HfGe₂SiO₈ (No. 47), P = 7.5 GPa by mBJ -> hole eff. mass (directional harmonic avg.) 2.181 m_e
PbGePBr (No. 31) by rev-vdW-DF2 -> atomic volume 25.6 Å3/atom